{"compound": "WPt2Ge3 (110)", "space_group": "Pmc2_1, No. 26", "system": "slab thickness = 10.1 Å", "method": "r2SCAN", "workfunction [eV]": 4.8}
{"compound": "TaGa2Al (100)", "space_group": "I4/mmm, No. 139", "system": "slab thickness = 15.2 Å", "method": "optB88-vdW", "workfunction [eV]": 4.5}